AlPdRuMn (F-43m, cubic) | mBEEF (remark: not the ground state) | total magnetic moment per atom 1.0 μB/atom
NbAg2Cu (P4/mmm) | SOGGA (remark: doubtful: a missing or small moment may come from starting with too little spin, or none) | total magnetic moment per atom 0.0 μB/atom
Ni5Co (Cmmm, orthorhombic), using the CoCu5 cell parameters | r2SCAN+rVV10 | total magnetic moment per atom 1.0 μB/atom
MnLaSi (P4/nmm, tetragonal), using the LaMnGe cell parameters | DFT-r2SCAN (remark: doubtful: it relaxed to a cell whose proportions differ from the given one's by over 8%) | total magnetic moment per atom 1.3 μB/atom; vs observed: unstrained MnLaSi (PbFCl type, P4/nmm): saturation moment per atom = 0.08 μB
GdLuO4 (Cm, monoclinic) | PBEsol+U | total magnetic moment per atom 1.2 μB/atom
Ni2Pt7 (P-31m, trigonal), at 7.5 GPa | BEEF-vdW | total magnetic moment per atom 0.4 μB/atom
TiW4NbC6 (P-6m2, hexagonal) | PBEsol+SOC | total magnetic moment per atom 0.0 μB/atom
Cu4FeS4 (I-42m, tetragonal), uniaxial [001] strain of +3%, laterally clamped | DFT-PBEsol | total magnetic moment per atom 0.4 μB/atom
CrSc2N3 (C2/m, monoclinic) | PBEsol+SOC | total magnetic moment per atom 0.0 μB/atom
Mg4MnSe2Te3 (Imm2) | DFT (LDA) (remark: not the ground state) | total magnetic moment per atom 0.5 μB/atom
CrVB4 (Pmmm, orthorhombic) | DFT (LDA) | total magnetic moment per atom 0.0 μB/atom
Ta3Fe (P4/mmm) | DFT-r2SCAN | total magnetic moment per atom 0.1 μB/atom
Fe2CaSi2 (I4/mmm, tetragonal), +1% uniaxial deformation along [100] | DFT-PBEsol | total magnetic moment per atom 0.3 μB/atom
Gd2BiO2 (I4/mmm), -0.5% uniaxial strain along [001] | BEEF-vdW | total magnetic moment per atom 2.8 μB/atom
TiNi2Si2 (P4/mbm) | DFT-PBEsol | total magnetic moment per atom 0.0 μB/atom
PbMn3 (Fm-3m, cubic) | PBEsol+SOC (remark: not the ground state) | total magnetic moment per atom 2.7 μB/atom
Ba2FeO2F2 (I4/mmm), on the lattice of Sr2FeO2F2 | HSE03 | total magnetic moment per atom 0.6 μB/atom
Zn2Fe2OSe3 (C222, orthorhombic) | DFT-HSE06 | total magnetic moment per atom 0.0 μB/atom
PtCo3Ca2 (R-3m, rhombohedral) | WC | total magnetic moment per atom 0.7 μB/atom
AlFeH6 (R-3, rhombohedral) | DFT (LDA) | total magnetic moment per atom 0.1 μB/atom
MnCo2Sn (Fm-3m), +3.38% shear strain between [110] and [001] | PBEsol+SOC | total magnetic moment per atom 1.3 μB/atom; vs observed: unstrained MnCo2Sn (Fm-3m): saturation moment per atom = 1.27 μB
AlNiFeTi (F-43m, cubic), (001) biaxial strain, ε = +4.5% | DFT (LDA) | total magnetic moment per atom 0.0 μB/atom
Mo2Mn3Si (R-3m), on the lattice of Nb2Mn3Si | r2SCAN+rVV10 | total magnetic moment per atom 1.0 μB/atom
TiBrCl2 (P1, triclinic) | DFT (LDA) | total magnetic moment per atom 0.2 μB/atom